Computed values

Calculations on InAu₆Zr [No. 12] with r2SCAN yield a calculated E_g of 0.00 eV.

With r2SCAN, we obtain for CuInGa5 [P4/mmm] a 3d orbital population per Cu atom (occupied states) of 9.7, a normalized first moment of the occupied Cu 3d projected density of states about E_F of -3.92 eV, a 5s orbital population per In atom (occupied states) of 1.1, a normalized first moment of the occupied In 5s projected density of states about E_F of -4.67 eV, a 5p orbital population per In atom (occupied states) of 1.7 and a normalized first moment of the occupied In 5p projected density of states about E_F of -4.66 eV.

Calculations on Ga₃Pt₂MgCa₂ [No. 8] with r2SCAN yield a G-modulus of 30.8 GPa, a modulus of elasticity of 79.8 GPa, a Poisson's ratio ν of 0.29, a theoretical density of 7.33 g/cm3, a bulk modulus B of 60.1 GPa and a universal anisotropy index A^U of 1.1.

With r2SCAN+rVV10, we obtain for LuRb₃P₂ [No. 72] a distance between the nearest lutetium and phosphorus atoms of 2.69 angstrom and a distance between the nearest rubidium and phosphorus atoms of 3.40 angstrom.